First-principles data

HfS<sub>2</sub>Se<sub>2</sub>Ti (space group Pm, No. 6), 2D slab, thickness of 2 layers
functional: r2SCAN+rVV10
calculated band gap: 0.3 eV

CoFe<sub>4</sub>Mn<sub>2</sub>(11-20) slab (space group R3m, No. 160), t<sub>film</sub> = 6.1 Å
functional: r²SCAN
work function: 3.8 eV